First-principles data

Task: estimate the TASK result for In-site Si near the a-Al₂O₃/a-In₃GaZn₂O₈ interface (depth in a-In₃GaZn₂O₈ = 2.3 Å, relative to interface 1) (remark: one site in one model; shallow levels aren't counted).
Answer: thermodynamically stable charge state for all Fermi levels in the gap of amorphous In₃GaZn₂O₈ 1 e